Simulation summary

- trigonal Zn4MnSe5 in P3m1, No. 156: DFT (r2SCAN) net moment 0.00 μB per atom
- orthorhombic La2Rh2Ir3B4 in Fmmm, No. 69: DFT (r2SCAN) electrons per atom (filled shells, Ir 5d) 7.8, band centre from the Fermi level (filled shells, Ir 5d) -4.18 eV, electrons per atom (filled shells, B 2p) 2.4, band centre from the Fermi level (filled shells, B 2p) -4.60 eV
- monoclinic TiSnF6 in C2/c, No. 15: hybrid DFT (HSE06) computed least direct gap 4.14 eV, computed band gap with spin-orbit coupling 4.08 eV, computed least direct gap with spin-orbit coupling 4.13 eV
- monoclinic TaMoC in C2/m, No. 12: DFT (r2SCAN) unscreened plasma energy of free electrons 4.59 eV, least unscreened plasma energy over polarisations 4.13 eV, lowest plasmon 23.51 eV, sunlight absorbed by an opaque piece 43 %, daylight through a 10 nm film 21 %, width of hyperbolic range 0.00 eV
- trigonal Ba3Cr2H12 in P-3m1, No. 164: r2SCAN shifted to the HSE06 gap refractive index at 589 nm (across c) 1.94, refractive index at 589 nm (along c) 1.92
- MnZn5 in Cm: DFT (r2SCAN) volume 14.1 Å³ per atom
- Sc4Ni3Rh in Pmmm: DFT (r2SCAN) states at the Fermi level 0.61 per eV per atom
- rhombohedral ScHf2Ir4Zn in R-3m, No. 166: DFT (r2SCAN) energy of formation -0.92 eV per atom
- hexagonal Ca3NiIn3Sn2 in P-62m, No. 189, Sn-119 Mossbauer data: DFT (r2SCAN) isomer shift against CaSnO3 or SnO2 (Sn) 1.98 mm/s, quadrupole splitting (Sn) 1.85 mm/s, field gradient Vzz (Sn) -22.3 ×10²¹ V/m², field gradient's asymmetry (Sn) 0.00
- triclinic C22H12N6NiS4 in P-1, No. 2: r2SCAN+rVV10 distance to the next valence band of its spin 0.26 eV
- salesite basic copper iodate: r2SCAN+rVV10 shifted to the HSE06 gap refractive index at 589 nm (along a) 2.14, refractive index at 589 nm (along b) 2.12, refractive index at 589 nm (along c) 1.85 [experimental value: refractive index 2.07 (salesite, at 589 nm, single value)]
- tetragonal Sc6MgAl in P4/mmm, No. 123: DFT (r2SCAN) mean Bader charge (Sc) 0.59 e, mean Bader charge (Mg) -1.06 e, mean Bader charge (Al) -2.46 e